## Sc2Si (Pnma)
r2SCAN meta-GGA results
ΔE_f: -0.7 eV per atom

## iron silicide Fe5Si (P-3m1, no. 164)
r2SCAN meta-GGA results
ΔE_f: -0.2 eV per atom

## thorium tantalum oxide ThTa2O7 (C2/m, no. 12)
r2SCAN+rVV10 results
ΔE_f: -3.5 eV per atom

## hafnium niobium aluminum carbide Hf3NbAl2C2 (P3m1, no. 156)
GGA-PBEsol results
ΔE_f: -0.7 eV per atom

## ErMn6Ge6 (P6/mmm)
r2SCAN meta-GGA results
ΔE_f: -0.3 eV per atom

## strontium phosphide SrP3 (C2/m, no. 12)
r2SCAN meta-GGA results
ΔE_f: -0.8 eV per atom

## magnesium tin antimonide MgSnSb2 (I4_1/amd, no. 141)
r2SCAN+rVV10 results
ΔE_f: -0.1 eV per atom

## Nb2Cr2C3 (Cmcm)
r2SCAN meta-GGA results
ΔE_f: -0.2 eV per atom

## intermetallic TaNi5Zn2 (P4/mmm, no. 123)
r2SCAN meta-GGA results
ΔE_f: -0.3 eV per atom

## orthorhombic BeSiN2 (Pna2_1, no. 33)
HSE06 hybrid DFT results
ΔE_f: -1.3 eV per atom

## Cu2AlBS4 (I-4, no. 82)
r2SCAN meta-GGA results
ΔE_f: -0.7 eV per atom

## Mg7In5 (Cmmm)
r2SCAN meta-GGA results
ΔE_f: -0.1 eV per atom